Calculated properties

Task: estimate the r2SCAN on HSE06 geometries result for La on Al's site next to Zn on Al's site in alpha-Al2O3 (space group R-3c) (charge 0, spin 1/2, about C1 symmetry, nucleus: O with 3 Al at 1.85 to 1.97 Å, with the most spin) (remark: in a test radical the isotropic part was over 25% off the all-electron value).
Answer: ¹⁷O Fermi contact term -86.2 MHz and uniaxial hyperfine constant b of the oxygen-17 nucleus (A∥ = a + 2b) -81.8 MHz

Task: estimate the hybrid DFT (HSE06) result for a Sc_Hf center in polar orthorhombic hafnium dioxide (space group Pca21) (charge +1, spin 1, about C1 symmetry, nucleus: O with 3 Hf at 2.06 to 2.16 Å, 2.67 Å from the atom with the most spin) (remark: a lower, rearranged state exists; the electron may be partly the host's own).
Answer: ¹⁷O Fermi contact term -2.57 MHz, uniaxial hyperfine constant b of the oxygen-17 nucleus (A∥ = a + 2b) -3.65 MHz, C_Q(¹⁷O) 1.08 MHz, EFG asymmetry (V_xx − V_yy)/V_zz 0.74, Voronoi spin population of the atom 0.040 electrons and s-projected spin magnetization within the atom's PAW sphere 0.001 electrons